DFT results

amorphous In-Zn-O with In:Zn = 5:1, In atom (bonded to 5 O; to 6 O without the defect; 2.44 Å from the defect) at an O vacancy holding one H (charge +1; as H on metal; the missing O was bonded to 3 In; nearest metals In at 2.1 Å, In at 2.3 Å, In at 2.4 Å, Zn at 3.1 Å and In at 3.8 Å) by HSE06 on r2SCAN geometries (remark: such values missed their lab check, which had only other elements; a learned potential made the glass; the sign means little, as η is near 1) → QCC C_Q for In-115 -238 MHz
amorphous In-Zn oxide (In:Zn = 2:1), In atom (bonded to 5 O; 2.00 Å from the defect) at an O vacancy (charge +2; the missing O was bonded to 3 In; nearest metals In at 2.0 Å, In at 2.0 Å, In at 2.2 Å, In at 3.4 Å and In at 3.4 Å) by HSE06 on r2SCAN geometries (remark: such values missed their lab check, which had only other elements; a learned potential made the glass) → QCC C_Q for In-115 -197 MHz
amorphous In2O3, In atom (bonded to 6 O; to 5 O without the defect; 3.45 Å from the defect) at an O vacancy (charge +2; the missing O was bonded to 3 In; nearest metals In at 2.2 Å, In at 2.3 Å, In at 2.4 Å, In at 3.1 Å and In at 3.2 Å) by HSE06 on r2SCAN geometries (remark: such values missed their lab check, which had only other elements; a learned potential made the glass) → QCC C_Q for In-115 269 MHz
a-In–Ga–Zn–O with cation ratio In:Ga:Zn = 3:2:1, In atom (bonded to 6 O at 2.14 to 2.34 Å), defect-free, quenched sample 6 by HSE06 on r2SCAN geometries (remark: such values missed their lab check, which had only other elements; a learned potential made the glass) → QCC C_Q for In-115 151 MHz
amorphous In-Ga oxide (In:Ga = 2:1), In atom (bonded to 6 O at 2.15 to 2.20 Å), defect-free, quenched sample 6 by HSE06 on r2SCAN geometries (remark: such values missed their lab check, which had only other elements; a learned potential made the glass; the sign means little, as η is near 1) → QCC C_Q for In-115 -69 MHz